Crystal, Space group, System, Method, Result
K2NiF4-type barium orthostannate, -, "As at the O position (As_{O}) (next to 1 Sn), 1 out of 20", r²SCAN, lattice constant a 4.197 Å; c-axis length 13.65 Å; mean distance between the dopant and the closest atom 2.530 Å; relative change in mean atomic volume 4.490 %
BeTe, F-43m, "Cr substituting for Be, 1 in 27", r²SCAN, lattice constant a 5.683 Å; average bond length at the dopant site (4 nearest neighbors) 2.640 Å; relative change in mean atomic volume 1.295 %